tetragonal Ba<sub>4</sub>CuAuSb<sub>2</sub> (P4/mmm, No. 123)
functional: rSCAN
volume: 35.2 Å³/atom

rhombohedral Ga<sub>2</sub>Al<sub>5</sub>P<sub>4</sub>As<sub>3</sub> (R3m, No. 160), (10-10) biaxial strain, ε = +0.5%
functional: r2SCAN
volume: 21.6 Å³/atom